First-principles data

BEEF-vdW run on Al2TaC3 in P-3m1 (remark: without LO-TO splitting) finished: highest Γ-point phonon frequency = 658 cm^-1
PBEsol run on Cu1 Ga2 Li1 O4 in P-6m2 finished: mean atomic volume = 10.8 Å^3/atom
HSE06 run on O8 S1 Se1 Te2 in Cm finished: mean atomic volume = 15.8 Å^3/atom
TM run on Al1 Mn1 Nb1 in P6_3/mmc finished: spin polarisation near the Fermi level = -10.85 %, largest on-site spin moment = 2.750 μB
PET-OMat-S (machine-learned potential) run on Au2 In1 Y3 in P4/mmm, (100) biaxial strain, ε = -2% finished: strain energy per atom = 5.947 meV per atom, mean biaxial stress (tension positive) = -1.952 GPa
r2SCAN+SOC run on Cu1 Rh2 Ru1 Ta8 in I4/mmm, fixed Zr8CuRuRh2 cell finished: D(E) averaged from about 0.4 eV below to about 0.4 eV above EF = 1.049 states/eV per atom
HSE06 run on Ce1 Li1 S2 in R-3m finished: largest on-site spin moment = 0.982 μB
SevenNet-l3i5+D3(BJ) (machine-learned potential) run on Al1 In1 Nb2 O8 in P2 finished: arithmetic mean of the Voigt and Reuss shear moduli = 61.06 GPa, Hill-averaged Young's modulus = 165.1 GPa, highest Γ-point phonon frequency of the simulation cell = 800.1 cm^-1, alloy formation enthalpy from the P2/c parent compounds InNbO4 and AlNbO4 = 28.21 meV per atom, Poisson's ratio (Voigt–Reuss–Hill average) = 0.352, longitudinal wave velocity of the polycrystalline aggregate = 6.935 km s⁻¹